DFT results

r2SCAN+rVV10 run on amorphous C76H24 at 2.646 g/cm³ (remark: a learned potential made the glass; the glass is under strong stress; this method failed its lab check; its conductivities tend to be low) finished: κAF at 100 K = 0.431 W m-1 K-1, κAF at 150 K = 0.813 W m-1 K-1, κAF at 200 K = 1.20 W m-1 K-1, κAF at 250 K = 1.55 W m-1 K-1, κAF at 400 K = 2.32 W m-1 K-1, κAF at 500 K = 2.64 W m-1 K-1
r2SCAN+rVV10 run on hafnium zirconium oxide glass (Hf0.83Zr0.17O2) (remark: a learned potential made the glass; this method failed its lab check; its conductivities tend to be low) finished: κAF at 100 K = 0.420 W m-1 K-1, κAF at 150 K = 0.586 W m-1 K-1, κAF at 200 K = 0.711 W m-1 K-1, κAF at 250 K = 0.802 W m-1 K-1, κAF at 400 K = 0.949 W m-1 K-1, κAF at 500 K = 0.994 W m-1 K-1
r2SCAN+rVV10 run on Ge0.46Se0.38In0.16 glass (remark: a learned potential made the glass; this method failed its lab check; its conductivities tend to be low) finished: κAF at 600 K = 0.239 W m-1 K-1
r2SCAN+rVV10 run on amorphous As26Te40Se34 (remark: a learned potential made the glass; this method failed its lab check; its conductivities tend to be low) finished: κAF at 100 K = 0.127 W m-1 K-1, κAF at 150 K = 0.131 W m-1 K-1, κAF at 200 K = 0.133 W m-1 K-1, κAF at 250 K = 0.134 W m-1 K-1, κAF at 400 K = 0.135 W m-1 K-1, κAF at 500 K = 0.136 W m-1 K-1
r2SCAN+rVV10 run on Se0.71Ge0.16Sb0.13 glass (remark: a learned potential made the glass; this method failed its lab check; its conductivities tend to be low) finished: κAF at 600 K = 0.144 W m-1 K-1
r2SCAN+rVV10 run on amorphous Si90Zr10 oxynitride with 76% N (remark: a learned potential made the glass; this method failed its lab check; its conductivities tend to be low) finished: κAF at 600 K = 1.48 W m-1 K-1
r2SCAN+rVV10 run on Se0.65Ge0.22In0.13 glass (remark: a learned potential made the glass; this method failed its lab check; its conductivities tend to be low) finished: κAF at 100 K = 0.145 W m-1 K-1, κAF at 150 K = 0.155 W m-1 K-1, κAF at 200 K = 0.160 W m-1 K-1, κAF at 250 K = 0.162 W m-1 K-1, κAF at 400 K = 0.165 W m-1 K-1, κAF at 500 K = 0.165 W m-1 K-1
r2SCAN+rVV10 run on amorphous In47Sn30Zr23 oxide (remark: a learned potential made the glass; this method failed its lab check; its conductivities tend to be low) finished: κAF at 600 K = 1.00 W m-1 K-1
r2SCAN+rVV10 run on Ti0.67Ta0.28Pb0.05O2.09 glass (remark: a learned potential made the glass; this method failed its lab check; its conductivities tend to be low) finished: κAF at 600 K = 1.07 W m-1 K-1
r2SCAN+rVV10 run on Te0.61Si0.39 glass (remark: a learned potential made the glass; this method failed its lab check; its conductivities tend to be low) finished: κAF at 600 K = 0.135 W m-1 K-1
r2SCAN+rVV10 run on silicon aluminum oxynitride glass (Si0.93Al0.07O0.122N1.229) (remark: a learned potential made the glass; this method failed its lab check; its conductivities tend to be low) finished: κAF at 100 K = 0.520 W m-1 K-1, κAF at 150 K = 0.860 W m-1 K-1, κAF at 200 K = 1.13 W m-1 K-1, κAF at 250 K = 1.33 W m-1 K-1, κAF at 400 K = 1.68 W m-1 K-1, κAF at 500 K = 1.80 W m-1 K-1
r2SCAN+rVV10 run on Hf0.5Si0.24Ba0.15Ti0.11O1.85 glass (remark: a learned potential made the glass; this method failed its lab check; its conductivities tend to be low) finished: κAF at 100 K = 0.317 W m-1 K-1, κAF at 150 K = 0.422 W m-1 K-1, κAF at 200 K = 0.502 W m-1 K-1, κAF at 250 K = 0.560 W m-1 K-1, κAF at 400 K = 0.659 W m-1 K-1, κAF at 500 K = 0.692 W m-1 K-1